Computed values

monoclinic hafnium(IV) oxide in P2$_1$/c, No. 14, Ru$_{Hf}$ center, spin state with total moment 3 μB for defect charge +1 and 2 μB for defect charge 0 by DD-r²SCAN + one-dimensional multiphonon theory with HSE06 coupling (remark: the host also self-traps holes; depends on where the coupling is taken; such values missed their lab check badly, and real capture can be far faster) → hole-capture cross section of the 0 charge state at 300 K, direct multiphonon process 9e-22 cm²